ScAlNb<sub>2</sub>O<sub>8</sub> in C222 was studied in optB88-vdW (remark: doubtful), where its conduction-band effective mass equals 0.48 m_0.

Within PBE, HfTiN<sub>2</sub>O in Cm (+2.25% shear strain between [100] and [010]) (remark: doubtful: the cells may differ in a second way, such as a distortion that only some of them made, so their differences needn't come from the stated change) is found to have a conduction-band effective mass of 2.06 m_0.

alpha-anhydrous cadmium sulfate (+1% biaxial strain in the (100) plane) was studied in PBE, where its conduction-band effective mass equals 0.43 m_0.

Within PBE+D3(BJ), AlBN<sub>2</sub> in P-3m1 is found to have a conduction-band effective mass of 0.86 m_0.

YInGa<sub>2</sub>Al<sub>2</sub>P<sub>6</sub> in Cm was studied in LDA, where its conduction-band effective mass equals 0.21 m_0.

Within LDA, SrAl<sub>2</sub>HfO<sub>6</sub> in P-3m1 is found to have a conduction-band effective mass of 1.35 m_0.

Within r2SCAN, Zn<sub>2</sub>Sn<sub>2</sub>GeO<sub>8</sub> in C2/m is found to have a conduction-band effective mass of 0.24 m_0.

Pb<sub>2</sub>TiSnO<sub>6</sub> in I4mm (+1% biaxial strain in the (001) plane) was studied in PBE, where its conduction-band effective mass equals 0.72 m_0.

Within PBE, LiAsF6 in R-3 (+3% biaxial strain in the (10-10) plane, other dimensions held) is found to have a conduction-band effective mass of 1.24 m_0.

GaB<sub>3</sub>N<sub>3</sub>P in Pmm2 was studied in r2SCAN+D3(BJ) (remark: doubtful), where its conduction-band effective mass equals 0.61 m_0.

Rb2PbSnF6 in P4/mmm (on the lattice of Cs2PbSnF6) was studied in r2SCAN, where its conduction-band effective mass equals 0.46 m_0.

Within SCAN, Mo<sub>3</sub>WTe<sub>8</sub> in Imm2 (remark: doubtful) is found to have a conduction-band effective mass of 0.50 m_0.

AlGaN<sub>2</sub> in P3m1 was studied in rSCAN, where its conduction-band effective mass equals 0.24 m_0.

HfZrO4 in Pc (+2.25% uniaxial strain along [001]) was studied in PBEsol, where its conduction-band effective mass equals 1.70 m_0.

Within LDA, Ge<sub>3</sub>Si<sub>3</sub>N<sub>8</sub> in Pm (+0.75% biaxial strain in the (001) plane) is found to have a conduction-band effective mass of 0.43 m_0.

Within PBE, CdZn5S3Se3 in P3m1 is found to have a conduction-band effective mass of 0.12 m_0.